Within r2SCAN, hexagonal ZrRu6P4 (No. 187) is found to have an elastic modulus c11 of 439 GPa, an elastic modulus c12 of 178 GPa, an elastic modulus c13 of 185 GPa, an elastic modulus c33 of 397 GPa and an elastic modulus c44 of 85.0 GPa.

Within r2SCAN, orthorhombic HfCuAl (No. 74) is found to have an elastic modulus c44 of 85.8 GPa, an elastic modulus c55 of 79.8 GPa and an elastic modulus c66 of 84.1 GPa.